{"compound": "(101̄0) LiBeSb surface", "space_group": "#186", "method": "r²SCAN+rVV10", "surface energy [J/m²]": 0.8}
{"compound": "GdVO4", "space_group": "I41/amd", "method": "HSE06 with independent particles", "Abbe number on HSE06's bands": 31.8, "electronic permittivity by independent particles on HSE06's bands": 3.96, "absorption coefficient at 193 nm on HSE06's bands [per μm]": 44.79}